Relaxed structures from a DFT study of SiBrI2 adsorbed on Si/Ti-terminated C54-TiSi2(131) (axes a < b < c)

They can include metastable forms and reference structures, such as a clean host or a free molecule. Learned potentials proposed many of the starting structures, and made any amorphous part.

A slab (BrI2Si49Ti24), relaxed in rev-vdW-DF2 with the first 36 atoms held:
76
Lattice="11.2998 0 0 -0.3276 9.7828 0 0 0 25" pbc="T T F"
Ti 2.534 0.134 6.02
Si -0.004 1.211 6
Si 8.731 2.317 6.04
Ti 6.192 3.394 6.02
Si 3.653 4.472 6
Si 1.088 5.578 6.04
Ti 9.849 6.655 6.02
Si 7.311 7.733 6
Si 4.746 8.839 6.04
Si 6.667 0.95 6.575
Si 4.103 2.057 6.615
Ti 1.564 3.134 6.596
Si 10.325 4.211 6.575
Si 7.76 5.317 6.615
Ti 5.221 6.395 6.596
Si 2.682 7.472 6.575
Si 0.117 8.578 6.615
Ti 8.879 9.656 6.596
Si 4.083 0.167 8.302
Si 1.518 1.274 8.342
Ti 10.279 2.351 8.322
Si 7.74 3.428 8.302
Si 5.175 4.535 8.342
Ti 2.636 5.612 8.322
Si 0.098 6.689 8.302
Si 8.832 7.796 8.342
Ti 6.294 8.873 8.322
Si 8.189 1.013 8.918
Ti 5.651 2.09 8.898
Si 3.112 3.168 8.878
Si 0.547 4.274 8.918
Ti 9.308 5.351 8.898
Si 6.769 6.428 8.878
Si 4.204 7.535 8.918
Ti 1.666 8.612 8.898
Si 10.427 9.69 8.878
Si 0.517 2.392 10.624
Si 4.175 5.653 10.623
Si 7.84 8.901 10.641
Si 5.604 0.254 10.683
Ti 3.041 1.337 10.651
Si 9.259 3.508 10.68
Ti 6.707 4.579 10.681
Si 1.607 6.782 10.687
Ti 10.369 7.851 10.676
Ti 9.751 1.032 11.178
Si 7.226 2.133 11.203
Ti 2.087 4.306 11.179
Si 10.885 5.403 11.181
Ti 5.748 7.549 11.23
Si 3.227 8.675 11.186
Si 0.955 0.004 11.293
Si 4.61 3.267 11.255
Si 8.278 6.505 11.277
Si 4.604 1.33 12.813
Ti 10.783 3.53 12.888
Si 8.338 4.502 12.899
Ti 3.145 6.787 12.883
Si 0.691 7.812 12.911
Ti 7.079 0.286 12.952
Si 1.972 2.482 12.957
Si 5.612 5.688 12.976
Si 9.296 9.015 12.987
Ti 9.862 6.513 13.443
Si 7.358 7.5 13.429
Si 4.695 8.655 13.439
Ti 2.554 0.021 13.545
Si -0.034 1.041 13.497
Si 8.818 2.021 13.512
Si 3.543 4.312 13.487
Si 1.102 5.355 13.52
Ti 6.209 3.223 13.552
Si 6.211 0.662 15.302
I 3.572 0.518 16.118
I 6.243 3.42 16.256
Br 6.881 9.597 17.157
